Computed values

1. Al₃Ag(111) surface (No. 221), 7.0 Å thick film: PBEsol electron work function 4.19 eV
2. InGaAsSb(11-20) surface (No. 156), 8.5 Å thick film: PET-OMat-S (machine-learned potential) surface energy γ 0.24 J m-2
3. BaSrZrTiO6 (F-43m): PBE0 (remark: doubtful: it includes the strain energy of another functional's geometry) ΔE_mix vs. Fm-3m Ba₂ZrTiO₆ and Fm-3m Sr₂ZrTiO₆ 4.400 meV per atom
4. ZrTiGeSi₃(100) surface (No. 5), 4.4 Å thick film: r²SCAN calculated E_gap 0.00 eV
5. η2-AlCu, zinc at the copper position (Zn(Cu)) (site 2 of 3), 6.67% Zn-doped: optB88-vdW D(E) averaged from about 0.4 eV below to about 0.4 eV above EF 0.217 states/eV per atom
6. rhombohedral MoS₂, freestanding sheet, 2 monolayers: non-SCC DFTB+LJ (tight binding) calculated E_gap 1.95 eV
7. double perovskite Ba₂YNbO₆(110) surface, 12.0 Å thick film: r²SCAN surface energy γ 1.39 J m-2
8. Sb2SSeTe, sheet: PBE0@PBE calculated widest DOS gap near the Fermi level EF 1.702 eV, calculated HOMO-LUMO energy gap ΔEHL 1.702 eV